Relaxed structures from a DFT study of Hf on Al's site next to Sc on Al's site in AlN (P63mc)

They can include metastable forms, forms that only their symmetry keeps from distorting, and reference structures, such as a clean host or a free molecule. Many lattices were held, and may come from another functional. Learned potentials proposed many of the starting structures, and made any amorphous part.

A supercell with the defect (78 Al, 1 Hf, 80 N and 1 Sc atoms, charge +1), relaxed in r2SCAN:
160
Lattice="-12.4285 0 0 6.2142 -5.3817 9.9579 -1.5536 13.4542 0" pbc="T T T"
Al -6.215 1.797 0.001
Al -9.296 1.856 0
Al -10.872 4.492 0
Al -7.752 4.502 0.011
Al -4.669 4.482 0.007
Al -1.565 4.499 0.001
Al -3.126 7.148 0.002
Al -9.308 7.157 0.008
Al -6.212 7.176 0.009
N -1.688 -0.818 1.847
N -1.555 9.704 1.846
N -7.745 -0.893 1.893
N -4.688 -0.886 1.896
N -10.762 -0.83 1.931
N -9.301 1.823 1.898
N -6.218 1.799 1.898
N -3.131 1.821 1.894
N -0.004 1.794 1.896
N -10.87 4.475 1.901
N -7.76 4.499 1.912
N -4.673 4.485 1.908
N -1.557 4.478 1.899
N -3.125 7.135 1.904
N 0.013 7.138 1.894
N -9.316 7.167 1.911
N -6.214 7.179 1.912
N -10.876 9.86 1.898
N -7.765 9.865 1.906
N -4.657 9.87 1.904
Hf -1.573 11.646 2.429
Al -7.762 0.902 2.488
Al -4.672 0.907 2.489
Al -10.846 0.966 2.504
Al -1.589 0.961 2.49
Al -9.309 3.606 2.497
Al -6.219 3.586 2.495
Al -3.118 3.603 2.49
Al -0.001 3.597 2.49
Al -10.863 6.26 2.493
Al -7.76 6.284 2.51
Al -4.68 6.264 2.507
Al -1.553 6.263 2.487
Al -3.144 8.902 2.489
Al 0.035 8.904 2.488
Al -9.314 8.959 2.492
Al -6.219 8.963 2.502
Al -10.807 11.65 2.504
Al -7.768 11.66 2.493
Al -4.731 11.664 2.493
N -9.315 -1.797 4.395
N -6.213 -1.79 4.387
N -3.107 -1.787 4.383
N -7.77 0.895 4.386
N -4.66 0.898 4.388
N -1.554 0.899 4.383
N 1.554 0.906 4.394
N -9.32 3.592 4.395
N -6.218 3.583 4.394
N -3.105 3.588 4.386
N -0.001 3.588 4.387
N -7.761 6.283 4.42
N -4.67 6.28 4.416
N -1.551 6.276 4.383
N 1.556 6.276 4.392
N -9.325 8.968 4.39
N -6.212 8.966 4.411
N -3.103 8.969 4.379
N -0.001 8.968 4.382
N -0.005 -1.797 4.471
Al -7.762 -0.893 4.986
Al -4.667 -0.892 4.984
Al -1.585 -0.874 5.019
Al 1.584 -0.877 5.007
Al -9.315 1.799 4.984
Al -6.216 1.789 4.979
Al -3.112 1.799 4.982
Al -0.002 1.801 4.986
Al -7.767 4.48 4.986
Al -4.661 4.472 4.974
Al -1.554 4.483 4.979
Al 1.552 4.482 4.979
Al -9.326 7.176 4.984
Al -6.215 7.176 5.025
Al -3.1 7.17 4.973
Al 0.001 7.167 4.977
Al -1.553 9.828 5.019
Al -7.775 9.873 4.972
Al -4.653 9.872 4.975
Al 1.554 9.864 4.984
N -6.229 -3.57 6.86
N -3.086 -3.57 6.861
N 0.001 -3.593 6.896
N 3.1 -3.584 6.878
N -7.773 -0.893 6.879
N -4.658 -0.898 6.879
N -1.552 -0.888 6.892
N 1.556 -0.895 6.888
N -6.214 1.783 6.877
N -3.102 1.786 6.876
N -0.001 1.793 6.88
N 3.103 1.785 6.876
N -7.772 4.47 6.89
N -4.653 4.46 6.862
N -1.553 4.482 6.877
N 1.548 4.481 6.875
N -9.333 7.18 6.887
N -3.088 7.183 6.86
N -0.002 7.18 6.869
N -6.214 7.178 6.98
Al -4.604 6.243 7.433
Al -6.213 9.04 7.434
Al -6.219 -1.779 7.469
Al -3.103 -1.781 7.479
Al 0.001 -1.792 7.474
Al 3.108 -1.79 7.474
Al -7.771 0.898 7.47
Al -4.656 0.895 7.47
Al -1.55 0.904 7.483
Al 1.549 0.897 7.476
Al -6.204 3.574 7.456
Al -3.097 3.574 7.47
Al -0.003 3.585 7.472
Al 3.09 3.571 7.46
Al -7.811 6.253 7.471
Al -1.545 6.275 7.465
Al 1.535 6.272 7.457
Al -3.109 8.967 7.473
Al 0.003 8.966 7.476
Al 3.104 8.984 7.456
N -4.656 -4.28 9.305
N -4.491 6.18 9.305
N -1.559 -4.488 9.372
N 1.553 -4.483 9.371
N 4.659 -4.463 9.355
N -6.23 -1.752 9.366
N -3.086 -1.751 9.371
N -0.001 -1.796 9.372
N 3.101 -1.785 9.37
N -4.653 0.898 9.368
N -1.541 0.9 9.376
N 1.541 0.885 9.371
N 4.654 0.906 9.37
N 3.071 3.545 9.357
N -6.199 3.575 9.356
N -3.081 3.552 9.37
N 0.001 3.581 9.371
N 4.519 6.194 9.399
N -1.524 6.269 9.36
N 1.513 6.269 9.352
Sc -6.164 7.207 9.789
Al -6.232 -3.53 9.949
Al -4.623 4.44 9.948
Al 4.634 4.391 9.898
Al 3.021 7.199 9.899
Al 3.096 -3.572 9.955
Al -6.208 1.777 9.952
Al -1.546 4.478 9.957
Al 1.543 4.479 9.95
Al -3.052 7.166 9.953
Al -0.01 7.18 9.956
